Within r2SCAN, a Mg substitutional on Si neighboring O in an interstitial position (Mg_Si–O_i) in 4H-SiC (4H phase, q = 0, C and Si lattice sites with 4 C–Si distances of 1.88–1.90 Å and 4 Si–C distances of 1.88–1.89 Å, respectively) (remark: such values missed their lab check) is found to have an initial-state C 1s binding-energy shift from the perfect crystal (one atom 1.7 Å from the defect's centre) of 2.95 eV, an initial-state C 1s binding-energy shift from the perfect crystal (mean over 2 atoms 2.3 Å from the defect's centre) of -1.15 eV, an initial-state Si 2p binding-energy shift from the perfect crystal (one atom 2.5 Å from the defect's centre) of 0.56 eV, an initial-state C 1s binding-energy shift from the perfect crystal (mean over 2 atoms 2.7 Å from the defect's centre) of -0.20 eV, an initial-state Si 2p binding-energy shift from the perfect crystal (mean over 2 atoms 2.9 Å from the defect's centre, the lower in value of 2 sorts there) of -0.29 eV and an initial-state Si 2p binding-energy shift from the perfect crystal (mean over 2 atoms 2.9 Å from the defect's centre, the higher in value of 2 sorts there) of 0.04 eV.